Computed values

Q: What does r2SCAN meta-GGA give for Sn_Si at the (112)[1-10] symmetric tilt grain boundary in C11b WSi2 (substitutional solute on the Si sublattice at the boundary plane, 0.82 nm²/solute) (remark: not checked against measurements; the solute relaxes over 1 Å off that site)?
A: The segregation energy from substitutional solution in the WSi2 bulk (negative when the solute is bound) is -0.94 eV.

Task: estimate the r2SCAN meta-GGA result for S-for-Si substitution at the CSL interface of tetragonal WSi2(110) and WC-type TaN(0001) (Ta-terminated) (solute on an Si site 1.1 Å from the interface, one per 0.71 nm², 4:9 cell match, 0.2° rotation, TaN strain 3.1% and 2.3%) (remark: not checked against measurements; an idealized interface, with no sites tried inside the TaN).
Answer: segregation energy from substitutional solution in the WSi2 bulk (negative when the solute is bound) -0.64 eV

Task: estimate the RPBE result for Ru in place of W at the coincidence heterointerface of tetragonal WSi2(110) and Si-terminated zinc-blende (3C) SiC(111) (one solute per 0.71 nm² of interface, lattice-matched at 4:9 surface cells with a 0.2° twist, mismatch strain of -1.7% and -2.5% taken up by SiC) (remark: not checked against measurements; an idealized interface, with no sites tried inside the SiC).
Answer: energy of the solute at its most stable segregation site minus that on a substitutional site in bulk WSi2 -1.89 eV

Q: What does r2SCAN meta-GGA give for Co in place of W at the WSi2(110) (tetragonal) / TiN(111) (Ti-terminated) coincidence interface (one solute per 0.71 nm² of interface, lattice-matched at 4:9 surface cells with a 0.2° twist, mismatch strain of 1.2% and 0.4% taken up by TiN) (remark: not checked against measurements; an idealized interface, with no sites tried inside the TiN)?
A: The energy of the solute at its most stable segregation site minus that on a substitutional site in bulk WSi2 is -2.04 eV.